At the LDA level, TaRu2Cu (space group I-4m2) (on the lattice of TaRu2Pt) shows a net magnetic moment μ of 0.00 μB/atom.